First-principles data

GaN(10-10) (P6₃mc) deposited on Zr₃N₄(100) (Pnma) was studied in r2SCAN+rVV10, where its ideal work of separation equals 1.91 J/m^2, its shortest interatomic distance across the interface equals 1.98 Å and its interface dipole Δ equals -7.55e-05 eV.
Pm-3m ScPt(110) on P42/mnm GeO2(100) was studied in r2SCAN+rVV10 (remark: this method failed a lab check: work of separation), where its ideal work of separation equals 2.53 J/m^2.
AlN(11-20) (P6₃mc) deposited on LiZnN(110) (F-43m) was studied in r2SCAN+rVV10, where its ideal work of separation equals 1.37 J/m^2, its shortest interatomic distance across the interface equals 1.91 Å and its interface dipole Δ equals 0.747 eV.
Within r2SCAN+rVV10, RuO₂(100) (P4₂/mnm) deposited on Ru₂Si(010) (Pnma) is found to have an ideal work of separation of 2.89 J/m^2, a shortest interatomic distance across the interface of 1.69 Å and a contact potential of 0.951 eV.